Computed values

Fe2Rh6B [Fm-3m], C substituting for B, 1 in 4 by PET-OMat-S (machine-learned potential) => substitution energy 0.6 eV
CdHg3STe3 [Pmm2], Ga substituting for Cd, 1 in 4 by PBEsol => substitution energy 0.5 eV
A15 GeMo3, zinc atom occupying a molybdenum lattice site (Zn_Mo), 1-in-24 replacement by WC (remark: doubtful: it includes the strain energy of another functional's geometry) => substitution energy 1.3 eV
tetragonal LaSc3Zn4 [P4/mmm, No. 123], tantalum atom occupying a scandium lattice site (Ta_Sc) (site 2 of 3), 1-in-12 replacement by rev-vdW-DF2 (remark: doubtful: it includes the strain energy of another functional's geometry) => substitution energy 1.9 eV
cubic Au3In4 [I-43d, No. 220], silver atom occupying a gold lattice site (Ag_Au), 1-in-12 replacement by PBEsol => substitution energy 0.5 eV
trigonal S6Se4Sn4Zr [P3m1, No. 156], tellurium atom occupying a sulfur lattice site (Te_S) (site 4 of 6), 1-in-18 replacement by PET-OMat-S+D3(BJ) (machine-learned potential) => substitution energy 0.8 eV
orthorhombic Ca2InZn7 [C222, No. 21], copper atom occupying a zinc lattice site (Cu_Zn) (site 3 of 5), 1-in-21 replacement by r²SCAN => substitution energy 0.3 eV
anorpiment (As2S3) [P-1], Zn substituting for As (site 1 of 4), 1 in 16 by HSE06+D3(BJ) (remark: doubtful: it includes the strain energy of another functional's geometry) => substitution energy 0.8 eV
monoclinic Br5Li2Mn [Cm, No. 8], nickel atom occupying a manganese lattice site (Ni_Mn), 1-in-4 replacement by HSE06 => substitution energy 1.6 eV
tetragonal NTaW [P4/nmm, No. 129], antimony atom occupying a tantalum lattice site (Sb_Ta), 1-in-8 replacement by PBEsol => substitution energy 5.1 eV
D0c AlPt3, antimony atom occupying a platinum lattice site (Sb_Pt) (site 1 of 2), 1-in-24 replacement by r²SCAN => substitution energy 0.6 eV
WC-type TeZr, sodium atom occupying a zirconium lattice site (Na_Zr), 1-in-18 replacement by PET-OMAD-S (machine-learned potential) => substitution energy 0.8 eV
2H-BaNiO3 [P63/mmc], Ga substituting for Ni, 1 in 6 by HSE06 (remark: doubtful: it includes the strain energy of another functional's geometry) => substitution energy 0.1 eV
monoclinic LaScSe4Tl2 [P2/m, No. 10], hafnium atom occupying a scandium lattice site (Hf_Sc), 1-in-4 replacement by PBEsol => substitution energy 1.4 eV
chalcopyrite-type Sb2SnZn, cadmium atom occupying a tin lattice site (Cd_Sn), 1-in-8 replacement by SevenNet-l3i5 (machine-learned potential) => substitution energy 0.0 eV
Ag3VTe4 [Pmn21], Mo substituting for V, 1 in 4 by PBEsol => substitution energy 1.1 eV